Simulation summary

compound, symmetry, case, functional, result
Ni3FeSe4, P-43m, -, r2SCAN+U and HSE06, largest shear thickness coupling k2 5.3 %; largest clamped film e31f 0.38 C/m²; largest harvesting figure 1.5 GPa
Co₂₁Ge₂B₆, Fm3̄m, at 600 K, DFT-r2SCAN, median free path (heat carriers) 19 nm; median speed (heat carriers) 2.9 km/s; median lifetime (heat carriers) 5.3 ps